First-principles data

| crystal | space group | system | theory | remark | result |
|---|---|---|---|---|---|
| O vacancy near the interface of nitrided SiO2 on 4H-SiC(11-20) | - | 2.6 Å into the amorphous SiO2 from interface 1, at a site bonded to 2 Si, Fermi level at the VBM of 4H-SiC, against O2 molecules | r2SCAN | one site in one model; its rebonding leaves an atom further out short of a bond; not converged with the cell's size; not checked against measurements | formation energy (charge +2) 6.61 eV |
| RuAl | Pm-3m | neutral Ru vacancy | PBEsol on r2SCAN geometries | not checked against measurements | formation energy (against bulk Ru) 1.76 eV |